DFT results

PBEsol on HSE06 geometries gives a La-on-Hf substitution paired with a Sn-on-Hf substitution in m-hafnium dioxide (charge 0, spin 1/2, about C1 symmetry, nucleus: La with 7 O at 2.23 to 2.48 Å, part of the defect, 4.45 Å from the atom with the most spin) (remark: the isotropic part lacks core polarization) a ¹³⁹La isotropic hyperfine coupling constant of 79.9 MHz and an axial component T of the ¹³⁹La A-tensor (A∥ = a_iso + 2T) of 30.6 MHz.

HSE06 predicts that a Zn-on-Al substitution paired with a Zn-on-Al substitution in wurtzite aluminium nitride (space group No. 186) (energetically preferred configuration in each charge state) (remark: not checked against measurements) has a lowest principal value of the defect elastic dipole, q = -1, Fermi energy at the valence-band maximum (expansion positive) of 1.9 eV, an intermediate principal value of the force dipole tensor (elastic dipole, positive for dilation of the crystal) in the -1 charge state, E_F at the valence band top of 15.3 eV and a largest elastic dipole eigenvalue at charge -1, Fermi energy at the valence-band maximum (positive if the lattice expands) of 15.5 eV.

RPBE on r2SCAN geometries predicts that vacancy-mediated Ir diffusion in niobium disilicide (space group No. 180) (substitutional on the Nb site, paired with V_Nb) (remark: the same calculation in r2SCAN missed its lab check; an upper bound) has an activation energy for diffusion with a frozen-in vacancy concentration of 4.36 eV.

HSE06 on r2SCAN geometries predicts that heavily doped InGaZnO4 (R3m) in which 1.4×10²¹ rhenium atoms per cm³ replace 11.1% of the zinc atoms (crystal with separate Ga and Zn layers, periodic neutral impurities, cell held at the host r2SCAN lattice, point group 1 at the dopant, SOC neglected) (remark: not checked against measurements; another form is close in energy, and other methods may prefer it) has a calculated mean energy of the 2nd-lowest majority-channel Re d in-gap level relative to the valence band top of 1.51 eV, a calculated bottom of the second-lowest majority-spin Re d level in the gap (above the valence band edge) of 1.50 eV, a calculated top of the second-lowest majority-spin Re d level in the gap (above the valence band edge) of 1.52 eV, a fractional occupation of the second-lowest majority-channel Re d level in the gap of 100 % and a share on Re of the second-lowest majority-spin Re d level in the gap of 67 %.

r2SCAN+rVV10 gives an α-In2Se3-type monolayer of In2Se3 (at +1% biaxial strain, in a form with sixfold metals and the middle anion off-centre, on the polar form's lattice) (remark: not checked against measurements) a relative energy with respect to the polar structure of 35.25 meV per 5-atom cell.

r2SCAN+rVV10 gives the tetragonal SrTiO3(001) surface with SrO termination, bare to begin with, plus 2.5 adsorbed HBr per nm² (cell area 1.21 nm²) a mean atoms-in-molecules (AIM) charge by Bader partitioning for added Br with Sr coordination number 2 of -0.78 e and a mean length of the Br-Sr bonds formed by added Br with Sr coordination number 2 of 3.107 Å.

transition-state theory on RPBE//r2SCAN+rVV10 predicts that the reaction O-SiI3* + H2O → O-SiI2(OH)* + HI (co-reactant's ligand exchange; following O-H* + SiI4 → O-SiI3* + HI; the grafted Si is bonded to one O of the surface) on α-cristobalite SiO2(101) surface with 4.9 single silanol groups/nm² (simulation cell of area 1.63 nm²) (remark: r2SCAN+rVV10 missed its lab check on barriers) has a base-10 log of the elementary-step rate constant, in s⁻¹, from the adsorbed initial state at 300 °C of 2.6 and a base-10 log of the elementary-step rate constant, in s⁻¹, from the adsorbed initial state at 400 °C of 3.9.

RPBE ΔSCF on r2SCAN+rVV10 geometries gives a C atom (bonded to H and 2 C, and to Cu of the surface; one of 2 alike) of intact adsorbed tricarbonyl(1,3-cyclohexadiene)ruthenium on bare Cu(111) slab (adsorption density 1.14 nm⁻²) (remark: its lab check passed, but had no case like this; partly dissociated, with a bond stretched by over 18%; at best metastable, as a reacted form is lower) a C 1s binding energy (referenced to the Fermi level, calibrated to one measured line) of 283.74 eV.